Simulation summary

Calculations on gaseous HfCl4(NH3)⁻ (doublet, anion of: amminetetrachlorohafnium) with ωB97X-D3(BJ) yield a maximum Hirshfeld atomic spin population for Cl of 0.06 and a sum of Hirshfeld atomic spin populations over the NH3 ligand of 0.06.